First-principles data

With r2SCAN+rVV10, we obtain for tetragonal AgCuIn₂Se₄ (I-4) a silver 4d occupation number per atom of 9.8, an Ag 4d-band center vs. VBM (occupied states) of -3.57 eV, a copper 3d occupation number per atom of 9.8, a Cu 3d-band center vs. VBM (occupied states) of -1.62 eV, an indium 5s occupation number per atom of 1.0 and an In 5s-band center vs. VBM (occupied states) of -6.55 eV.
With r2SCAN+rVV10, we obtain for monoclinic Cs₂NpSe₆Y₂ (C2/m) a cesium 5p occupation number per atom of 6.0, a Cs 5p-band center vs. VBM (occupied states) of -8.06 eV, an yttrium 4d occupation number per atom of 1.7, a neptunium 6d occupation number per atom of 2.3, a neptunium 5f occupation number per atom of 3.9 and a Np 5f-band center vs. VBM (occupied states) of -0.48 eV.
Calculations on monoclinic Ga₂Pt₈Sn (C2/m) with r2SCAN yield a tin 5s occupation number per atom of 1.4, a normalized first moment of the occupied Sn 5s projected density of states about EF of -8.52 eV, a tin 5p occupation number per atom of 2.6 and a normalized first moment of the occupied Sn 5p projected density of states about EF of -4.73 eV.
Calculations on orthorhombic V₃Zn (Cmmm) with r2SCAN yield a vanadium 3d occupation number per atom of 4.0, a normalized first moment of the occupied V 3d projected density of states about EF of -1.44 eV, a zinc 3d occupation number per atom of 9.9 and a normalized first moment of the occupied Zn 3d projected density of states about EF of -7.55 eV.
Calculations on triclinic F₃O₃V₂ (P1) with r2SCAN+U yield a vanadium 3d occupation number per atom of 2.8, a V 3d-band center vs. VBM (occupied states) of -4.19 eV, an oxygen 2p occupation number per atom of 4.6, an O 2p-band center vs. VBM (occupied states) of -3.58 eV, a fluorine 2p occupation number per atom of 5.6 and a F 2p-band center vs. VBM (occupied states) of -4.61 eV.
With r2SCAN, we obtain for orthorhombic Ag₅O₄Si (Pnnm) a silver 4d occupation number per atom of 9.9, an Ag 4d-band center vs. VBM (occupied states) of -2.79 eV, a silicon 3p occupation number per atom of 0.9, a Si 3p-band center vs. VBM (occupied states) of -5.00 eV, an oxygen 2p occupation number per atom of 5.1 and an O 2p-band center vs. VBM (occupied states) of -3.58 eV.
Calculations on KZnInSe3 (P21/m) with r2SCAN+rVV10 yield a potassium 3p occupation number per atom of 6.0, a K 3p-band center vs. VBM (occupied states) of -13.42 eV, a zinc 3d occupation number per atom of 10, a Zn 3d-band center vs. VBM (occupied states) of -6.32 eV, an indium 5s occupation number per atom of 1.0 and an In 5s-band center vs. VBM (occupied states) of -5.42 eV.
Calculations on orthorhombic CsF₆RhZn (Imma) with r2SCAN yield a fluorine 2p occupation number per atom of 5.7 and a F 2p-band center vs. VBM (occupied states) of -4.28 eV.
Calculations on orthorhombic In₃Mg₄ (Immm) with r2SCAN yield an indium 5s occupation number per atom of 1.5, a normalized first moment of the occupied In 5s projected density of states about EF of -5.44 eV, an indium 5p occupation number per atom of 2.9 and a normalized first moment of the occupied In 5p projected density of states about EF of -2.90 eV.
Calculations on Li2CrTiO4 (Pnma) with r2SCAN+U yield a chromium 3d occupation number per atom of 4.2, a Cr 3d-band center vs. VBM (occupied states) of -4.00 eV, a titanium 3d occupation number per atom of 2.2, a Ti 3d-band center vs. VBM (occupied states) of -3.82 eV, an oxygen 2p occupation number per atom of 5.1 and an O 2p-band center vs. VBM (occupied states) of -5.26 eV.
Calculations on monoclinic Ba₃CrO₉Zr₂ (C2/m) with r2SCAN+U yield a barium 5p occupation number per atom of 5.9, a Ba 5p-band center vs. VBM (occupied states) of -10.68 eV, a chromium 3d occupation number per atom of 3.9, a Cr 3d-band center vs. VBM (occupied states) of -2.85 eV, a zirconium 4d occupation number per atom of 1.9 and a Zr 4d-band center vs. VBM (occupied states) of -3.17 eV.
Calculations on orthorhombic InNi₂Y₂ (Cmmm) with r2SCAN yield an yttrium 4d occupation number per atom of 2.1, a normalized first moment of the occupied Y 4d projected density of states about EF of -2.22 eV, a nickel 3d occupation number per atom of 8.9, a normalized first moment of the occupied Ni 3d projected density of states about EF of -1.88 eV, an indium 5s occupation number per atom of 1.2 and a normalized first moment of the occupied In 5s projected density of states about EF of -5.72 eV.
Calculations on hexagonal Ge₃O₉RbTa (P-6c2) with r2SCAN yield a tantalum 5d occupation number per atom of 2.3, a Ta 5d-band center vs. VBM (occupied states) of -3.50 eV, an oxygen 2p occupation number per atom of 5.0 and an O 2p-band center vs. VBM (occupied states) of -2.21 eV.
With r2SCAN, we obtain for Ta2Nb5Sn (I4/mmm) a tin 5p occupation number per atom of 2.9 and a normalized first moment of the occupied Sn 5p projected density of states about EF of -3.22 eV.
With r2SCAN+rVV10, we obtain for tetragonal Ra₃S₇Ti₂ (I4/mmm) a titanium 3d occupation number per atom of 2.6, a sulfur 3p occupation number per atom of 5.0 and a S 3p-band center vs. VBM (occupied states) of -2.22 eV.
With r2SCAN+U+rVV10, we obtain for Cs2MnInCl6 (R-3m) a cesium 5p occupation number per atom of 6.0, a Cs 5p-band center vs. VBM (occupied states) of -8.49 eV, a manganese 3d occupation number per atom of 5.2, a Mn 3d-band center vs. VBM (occupied states) of -4.48 eV, an indium 5s occupation number per atom of 1.4 and an In 5s-band center vs. VBM (occupied states) of -4.08 eV.
Calculations on orthorhombic AtHLi₂O (Pnma) with r2SCAN yield an oxygen 2p occupation number per atom of 5.3, an O 2p-band center vs. VBM (occupied states) of -3.10 eV, a hydrogen 1s occupation number per atom of 0.3, a H 1s-band center vs. VBM (occupied states) of -5.63 eV, an astatine 6p occupation number per atom of 5.6 and an At 6p-band center vs. VBM (occupied states) of -0.72 eV.
Calculations on K2Co(CO3)2·4H2O (P21/c) with r2SCAN+U+rVV10 yield a carbon 2p occupation number per atom of 1.4, a C 2p-band center vs. VBM (occupied states) of -6.08 eV, an oxygen 2p occupation number per atom of 4.9 and an O 2p-band center vs. VBM (occupied states) of -3.89 eV.
Calculations on rhombohedral GaO₆RhZn₃ (R3m) with r2SCAN yield a rhodium 4d occupation number per atom of 7.3, a Rh 4d-band center vs. VBM (occupied states) of -2.16 eV, an oxygen 2p occupation number per atom of 5.1 and an O 2p-band center vs. VBM (occupied states) of -4.49 eV.
Calculations on orthorhombic Co₂IrZr₃ (Cmmm) with r2SCAN yield a zirconium 4d occupation number per atom of 3.1, a normalized first moment of the occupied Zr 4d projected density of states about EF of -2.63 eV, a cobalt 3d occupation number per atom of 7.7, a normalized first moment of the occupied Co 3d projected density of states about EF of -2.49 eV, an iridium 5d occupation number per atom of 7.9 and a normalized first moment of the occupied Ir 5d projected density of states about EF of -3.54 eV.
With r2SCAN, we obtain for monoclinic C₃Cr₂Ge₃V₄ (C2/c) a vanadium 3d occupation number per atom of 3.9, a normalized first moment of the occupied V 3d projected density of states about EF of -2.81 eV, a chromium 3d occupation number per atom of 5.1, a normalized first moment of the occupied Cr 3d projected density of states about EF of -2.69 eV, a germanium 4s occupation number per atom of 1.4 and a normalized first moment of the occupied Ge 4s projected density of states about EF of -9.15 eV.
With r2SCAN+rVV10, we obtain for triclinic Ag₂BaSeSnTe₃ (P1) a tin 5p occupation number per atom of 2.2, a tellurium 5s occupation number per atom of 1.8, a Te 5s-band center vs. VBM (occupied states) of -11.35 eV, a tellurium 5p occupation number per atom of 4.7, a Te 5p-band center vs. VBM (occupied states) of -2.73 eV and a selenium 4p occupation number per atom of 4.8.
With r2SCAN+rVV10, we obtain for triclinic C₈H₂₆O₄Pt₂ (P-1) an oxygen 2p occupation number per atom of 4.8 and an O 2p-band center vs. VBM (occupied states) of -3.98 eV.
With r2SCAN, we obtain for orthorhombic Cu₅InSr₁₂ (Immm) a copper 3d occupation number per atom of 9.9, a normalized first moment of the occupied Cu 3d projected density of states about EF of -2.88 eV, an indium 5s occupation number per atom of 1.7, a normalized first moment of the occupied In 5s projected density of states about EF of -4.82 eV, an indium 5p occupation number per atom of 3.7 and a normalized first moment of the occupied In 5p projected density of states about EF of -0.78 eV.
Calculations on orthorhombic HfZn₅Zr₆ (Immm) with r2SCAN yield a hafnium 5d occupation number per atom of 3.3, a normalized first moment of the occupied Hf 5d projected density of states about EF of -1.35 eV, a zirconium 4d occupation number per atom of 3.4, a normalized first moment of the occupied Zr 4d projected density of states about EF of -1.50 eV, a zinc 3d occupation number per atom of 9.9 and a normalized first moment of the occupied Zn 3d projected density of states about EF of -7.10 eV.
With r2SCAN+U, we obtain for monoclinic Mn₅O₁₈Te₃Zn₄ (C2/c) a tellurium 5p occupation number per atom of 1.2, a Te 5p-band center vs. VBM (occupied states) of -6.89 eV, an oxygen 2p occupation number per atom of 5.2 and an O 2p-band center vs. VBM (occupied states) of -4.04 eV.
Calculations on In4GaBi2 (Cmmm) with r2SCAN+rVV10 yield an indium 5s occupation number per atom of 1.3, a normalized first moment of the occupied In 5s projected density of states about EF of -4.77 eV, an indium 5p occupation number per atom of 1.7, a gallium 4s occupation number per atom of 1.5, a normalized first moment of the occupied Ga 4s projected density of states about EF of -4.78 eV and a gallium 4p occupation number per atom of 1.6.
With r2SCAN, we obtain for orthorhombic AgCrS₄Ti (I2₁2₁2₁) a sulfur 3p occupation number per atom of 4.7 and a S 3p-band center vs. VBM (occupied states) of -3.43 eV.
With r2SCAN, we obtain for La(SO4)(OH) (P21/c) a sulfur 3p occupation number per atom of 1.2, a S 3p-band center vs. VBM (occupied states) of -6.02 eV, an oxygen 2p occupation number per atom of 4.8 and an O 2p-band center vs. VBM (occupied states) of -2.49 eV.
Calculations on cubic AuSnTe (P2₁3) with r2SCAN+rVV10 yield a gold 5d occupation number per atom of 9.6, a normalized first moment of the occupied Au 5d projected density of states about EF of -5.13 eV, a tin 5s occupation number per atom of 1.7, a normalized first moment of the occupied Sn 5s projected density of states about EF of -6.99 eV, a tin 5p occupation number per atom of 2.3 and a normalized first moment of the occupied Sn 5p projected density of states about EF of -3.56 eV.
Calculations on monoclinic CrCsF₆Mo (C2/c) with r2SCAN+U yield a cesium 5p occupation number per atom of 6.0, a Cs 5p-band center vs. VBM (occupied states) of -8.36 eV, a chromium 3d occupation number per atom of 4.3, a Cr 3d-band center vs. VBM (occupied states) of -1.63 eV, a molybdenum 4d occupation number per atom of 3.8 and a Mo 4d-band center vs. VBM (occupied states) of -4.03 eV.
With r2SCAN, we obtain for tetragonal As₂CoTi₅ (I4/mcm) a titanium 3d occupation number per atom of 3.0, a normalized first moment of the occupied Ti 3d projected density of states about EF of -1.66 eV, a cobalt 3d occupation number per atom of 7.8, a normalized first moment of the occupied Co 3d projected density of states about EF of -2.16 eV, an arsenic 4s occupation number per atom of 1.5 and a normalized first moment of the occupied As 4s projected density of states about EF of -12.02 eV.